DFT results

Compound, System, Method, Result
the second transition state in the aqueous cleavage of the B-O bond of B(OH)2-OSi(OH)3 (a cluster model of borosilicate glass) by OH⁻, "2 further explicit waters, etchant at 1 mol/L, associative path; at this point: 2 H transfers", ωB97M-V/SMD//B3LYP-D4, Wiberg bond index of the B–O bond to the leaving group 0.78; central B atomic charge (IAO) 0.89 e; IAO charge q(O) of the leaving atom -0.93 e
intermediate in the aqueous cleavage of the B-O bond of B(OH)2-OSi(OH)3 (a cluster model of borosilicate glass) by HF2⁻, "1 further explicit water, etchant at 1 mol/L, associative path; at this point: adduct", ωB97M-V/SMD//B3LYP-D4, Wiberg bond index of the B–O bond to the leaving group 0.80; central B atomic charge (IAO) 0.96 e; IAO charge q(O) of the leaving atom -0.92 e; bond order (Wiberg) of the new B–F linkage 0.70